At the r2SCAN with HSE06 band edges level, Hf3Mo in contact with Al2O3 (remark: a learned potential made the glass; doubtful) shows a hole barrier of 4.679 eV.
At the r2SCAN with HSE06 band edges level, HfV on amorphous ZrO2 (remark: a learned potential made the glass; doubtful) shows a hole barrier of 4.181 eV.
At the r2SCAN with HSE06 band edges level, crystalline Hf3NbN4 on amorphous ZrO2 with 7 O/nm² between them (remark: a learned potential made the glass; doubtful) shows a hole barrier of 3.425 eV.
According to r2SCAN with HSE06 band edges, Al3W on amorphous SiO2 (remark: a learned potential made the glass; doubtful) has a hole barrier of 5.232 eV.
At the r2SCAN with HSE06 band edges level, crystalline V3TaN4 in contact with HfO2, interfacial oxygen 4.5 nm⁻² (remark: a learned potential made the glass; doubtful) shows a hole barrier of 2.889 eV.
According to r2SCAN with HSE06 band edges, Mo on amorphous HfO2 (remark: a learned potential made the glass; doubtful) has a hole barrier of 3.884 eV.
At the r2SCAN with HSE06 band edges level, crystalline Hf3YC4 in contact with ZrO2, interfacial oxygen 2 nm⁻² (remark: a learned potential made the glass; doubtful) shows a hole barrier of 4.381 eV.
At the r2SCAN with HSE06 band edges level, crystalline Hf3TaC4 in contact with HfO2 (remark: a learned potential made the glass; doubtful) shows a hole barrier of 3.887 eV.